Calculated properties

compound	method	remark	result
orthorhombic YAlO$_{3}$ (001) with a cubic TiN (100) overlayer	r2SCAN+rVV10	this method failed a lab check: work of separation	work of separation W$_{sep}$ 1.45 J/m^2
interface of GaAs$_{0.5}$Sb$_{0.5}$ with AlAs, pseudomorphic on AlAs$_{0.99}$Sb$_{0.01}$(110)	HSE06+SOC	-	conduction-band edge of AlAs above that of GaAs$_{0.5}$Sb$_{0.5}$ 0.0549 eV; valence-band edge of GaAs$_{0.5}$Sb$_{0.5}$ above that of AlAs 1.24 eV; calculated energy gap of GaAs$_{0.5}$Sb$_{0.5}$ 0.698 eV; calculated energy gap of AlAs 1.99 eV